Within PBE, Hf4Sn2SiGeO16 (#47) is found to have a compression modulus of 201 GPa.